monoclinic KCsSi2 [C2/c] by r²SCAN → V/N 36.8 A^3/atom
orthorhombic MnAgTe2 [Pna21] by r²SCAN → V/N 30.8 A^3/atom